SrZn3Sb3 [#148], substitutional Ga on the Sb site (GaSb), on 1 of 12 sublattice sites / HSE06 hybrid DFT / density of states N(E) averaged over approximately E_F ± 0.4 eV 0.224 states/eV per atom
TaOs [#15] / DFT (PBEsol) / density of states N(E) averaged over approximately E_F ± 0.4 eV 0.638 states/eV per atom
ZrNbN2 [#186], neutral H at an interstitial site (H_{i}), supercell of 32 atoms / AM05 / density of states N(E) averaged over approximately E_F ± 0.4 eV 0.348 states/eV per atom
δ-AuSn / optB88-vdW / density of states N(E) averaged over approximately E_F ± 0.4 eV 0.327 states/eV per atom
SrZrCu10 [#47], substitutional Pd on the Cu site (PdCu) (site 2 of 5), on 1 of 20 sublattice sites / HSE12 / density of states N(E) averaged over approximately E_F ± 0.4 eV 0.368 states/eV per atom
Ti2AlC MAX phase, substitutional Si on the C site (SiC), on 1 of 8 sublattice sites / BEEF-vdW / density of states N(E) averaged over approximately E_F ± 0.4 eV 0.449 states/eV per atom
NbWRuCo5 [#25] / r2SCAN+SOC / density of states N(E) averaged over approximately E_F ± 0.4 eV 0.802 states/eV per atom
Ta2Co [#140], substitutional Ni on the Co site (NiCo), on 1 of 8 sublattice sites / HSE06 hybrid DFT / density of states N(E) averaged over approximately E_F ± 0.4 eV 0.651 states/eV per atom
LaFeIn5 [#123], neutral La self-interstitial (La_{i}), supercell of 28 atoms / r2SCAN meta-GGA (remark: not the ground state) / density of states N(E) averaged over approximately E_F ± 0.4 eV 0.541 states/eV per atom / degree of spin polarisation around E_F -23.55 % / net magnetic moment of the simulation cell (spin only) 8.681 μ_B / largest atomic spin magnetic moment 2.436 μ_B
Ba7Al4Ge9 [#42] / HSE06 hybrid DFT / density of states N(E) averaged over approximately E_F ± 0.4 eV 0.267 states/eV per atom
Nb12Pd3In [#47], neutral missing Nb atom (VNb) (site 1 of 5), supercell of 32 atoms / r2SCAN meta-GGA / density of states N(E) averaged over approximately E_F ± 0.4 eV 0.988 states/eV per atom
TaMo15 [Pm-3m], W substituting for Mo (site 2 of 4), 1 in 30 / r2SCAN meta-GGA / density of states N(E) averaged over approximately E_F ± 0.4 eV 0.546 states/eV per atom
SrMg2Sn4 [P-1], Ga substituting for Sn (site 4 of 4), 1 in 16 / HSE06 hybrid DFT / density of states N(E) averaged over approximately E_F ± 0.4 eV 0.320 states/eV per atom
Nb3Mo3Al2C4 [#156], neutral Al self-interstitial (Al_{i}), supercell of 48 atoms / r2SCAN meta-GGA (remark: doubtful: the cells may differ in a second way, such as a distortion that only some of them made, so their differences needn't come from the stated change) / density of states N(E) averaged over approximately E_F ± 0.4 eV 0.505 states/eV per atom
ScPdAuAg [#119], neutral H at an interstitial site (H_{i}), supercell of 32 atoms / optB88-vdW / density of states N(E) averaged over approximately E_F ± 0.4 eV 0.368 states/eV per atom
Nb2SSe3 [P-6m2], neutral N interstitial, 36-atom cell / r2SCAN+D3(BJ) / density of states N(E) averaged over approximately E_F ± 0.4 eV 0.581 states/eV per atom